Calculated properties

Cd₂S₂Te₃Zn₃ in No. 160, +2% biaxial strain in the (0001) plane
functional: Stillinger-Weber (force field)
ΔE vs. the undeformed cell: 7.294 meV atom⁻¹
average in-plane normal stress (+ tensile, − compressive): 2.080 GPa

AsO₈Sc₂V in No. 38, +2.25% biaxial strain in the (001) plane
functional: DFT (PBEsol)
remark: doubtful: two programs disagree under PBEsol
ΔE vs. the undeformed cell: 6.799 meV atom⁻¹

PtSe₆Sn₂ in No. 12, +1% biaxial strain in the (001) plane
functional: r2SCAN+rVV10
ΔE vs. the undeformed cell: 1.039 meV atom⁻¹
average in-plane normal stress (+ tensile, − compressive): 0.695 GPa

Nb₂Ru₃Sn₂ in No. 160, +1.5% shear strain between [1-100] and [11-20]
functional: DFT (PBEsol)
ΔE vs. the undeformed cell: 1.042 meV atom⁻¹
τ: 1.319 GPa

nickel orthosilicate spinel, +2% biaxial strain in the (001) plane
functional: rigid-ion Morse (force field)
ΔE vs. the undeformed cell: 7.695 meV atom⁻¹
average in-plane normal stress (+ tensile, − compressive): 6.229 GPa

Fe₂NaSb₂ in No. 139, +1.6% uniaxial strain along [100], other dimensions held
functional: PET-OMat-S (machine-learned potential)
ΔE vs. the undeformed cell: 0.655 meV atom⁻¹
axial stress under uniaxial loading (tensile positive): 0.610 GPa

InN in P42/mnm, -1.5% biaxial strain in the (001) plane, other dimensions held
functional: DFT (PBEsol)
ΔE vs. the undeformed cell: 6.671 meV atom⁻¹
average in-plane normal stress (+ tensile, − compressive): -4.068 GPa

α-magnesium sesquicarbide, -1% biaxial strain in the (001) plane
functional: DFT (PBEsol)
ΔE vs. the undeformed cell: 1.569 meV atom⁻¹
average in-plane normal stress (+ tensile, − compressive): -1.955 GPa